DFT results

[rev-vdW-DF2] reaction Rh(acac)(cod)* → Rh(cyclo[CCH2CH2CHCHCH2CH2CH])(acac)* + H* on Rh(211) precovered with 1.1 acac per nm², 1.78 nm² cell, acac: acetylacetonate, cod: 1,5-cyclooctadiene (remark: this method missed its lab check on clean surfaces' barriers; the clean surface was searched harder than the layer): energy of the transition state less that on the clean surface, both relative to the gas = 0.04 eV
[r2SCAN+rVV10//rev-vdW-DF2] the reaction RuO(CH2CHCHCH2)* → Ru(CH2CHCHCH2)* + O* on Ru(10-15) precovered with 8.9 O per nm², 1.35 nm² cell (remark: the same calculation in rev-vdW-DF2 missed its lab check on clean surfaces' barriers; the layer rearranges into a higher form than its reference, and a lower one may exist; the search may have missed a lower arrangement of the layer; the clean surface was searched harder than the layer; it binds differently on the clean surface): energy of the transition state less that on the clean surface, both relative to the gas = 3.55 eV
[optB88-vdW//rev-vdW-DF2] Ir(hfac)(CO)2(ads) → Ir(hfac)(CO)(ads) + CO(ads) on Ir(111) bearing 7.4 Si atoms per square nanometre, 1.61 nm² cell, hfac: hexafluoroacetylacetonate (remark: the same calculation in rev-vdW-DF2 missed its lab check on clean surfaces' barriers; the barrier may be too high, as the path starts above the reactants' lowest state; it binds differently on the clean surface): energy of the transition state less that on the clean surface, both relative to the gas = 0.89 eV
[optB88-vdW//rev-vdW-DF2] reaction Mo(CH2CHCH2)Cp(CO)2* + O* → MoCp(CO)2* + CH2CH(CH2)O* on Mo(321) precovered with 10.8 O per nm², 1.67 nm² cell (remark: the same calculation in rev-vdW-DF2 missed its lab check on clean surfaces' barriers; the barrier may be far too high, as the path may not begin at the reactant's lowest pose; the surface itself rearranges; the program warned about an electronic state; the layer rearranges into a higher form than its reference, and a lower one may exist; the path's real top is probably higher; the clean surface's value is doubtful; the clean surface was searched harder than the layer; only an estimate, as no saddle converged; it binds differently on the clean surface; the clean surface's cell may differ in width; further bonds break past the saddle): energy of the transition state less that on the clean surface, both relative to the gas = 7.70 eV